First-principles data

formula & space group & system & functional & remark & result \\
\hline
tetragonal Ag₄S₃ & I4₁/amd & - & HSE06 & without LO-TO splitting & highest zone-center phonon 347 cm-1 \\
tetragonal BaAgCuAs₂ & I-4m2 & - & HSE06 & - & calculated band gap 0.0 eV \\
tetragonal K₂Mg₂AsBi & P4mm & - & PBEsol & - & density 3.834 g/cm³; mean distance to the nearest neighbour 3.053 Å; lattice constant a 4.692 Å; lattice constant c 8.081 Å; mean distance from the K site to its 13 nearest neighbours 3.759 Å \\
tetragonal Sr₂ScPO₆ & I4/mmm & in the Sr₂ScSbO₆ lattice & r²SCAN & - & lowest optical phonon at the zone centre (negative if imaginary) -140.7 cm⁻¹; mean electronic relative permittivity 4.160; long-wavelength refractive index (mean over directions) 2.039; birefringence (extraordinary less ordinary index) -0.004 \\
PbSi3CGe3 & Pmm2 & +3.6% biaxial strain in the (100) plane & r²SCAN & - & density of states within about 0.2 eV of the Fermi level 0.026 states/eV per atom; energy relative to the unstrained cell 29.86 meV/atom; mean in-plane stress, positive in tension 6.104 GPa \\
monoclinic Pb₂CdS₂Se & Cm & - & PBEsol & - & bulk modulus 40 GPa \\
TiWZn4 & P4/mmm & - & HSEsol+SOC & - & density of states within about 0.2 eV of the Fermi level 0.250 states/eV per atom \\
tetragonal lanthanum copper oxysulfide (LaCuOS) & P4/nmm & - & PET-OMAD-S (machine-learned potential) & - & lowest optical phonon at the zone centre (negative if imaginary) -36.78 cm⁻¹ \\